DFT results

compound	symmetry	system	method	remark	formation energy [eV]
intermetallic VMnIrNi	Pmmm, no. 47	neutral missing Ni atom (Va_Ni), pure-element reservoirs, 32-atom supercell	LDA	doubtful	2.99
UNi4Zn	F-43m	neutral U-on-Zn antisite, 24-atom cell, from the pure elements	r²SCAN	doubtful: it includes the strain energy of another functional's geometry	0.05